Computed values

Q: What does TASK give for Ga_As point defect close to the Al2O3/GaAs(001) interface, As-terminated on the GaAs side (6.5 Å into the GaAs from interface 2, the lower As-terminated (001) face of GaAs against Al2O3, at a site bonded to 4 Ga) (remark: one site in one model; shallow levels aren't counted)?
A: The most stable defect charge state with the Fermi energy at the valence-band maximum of GaAs is 0.00 e and the favored charge state under n-type-limit conditions, EF = EC of GaAs is -2 e.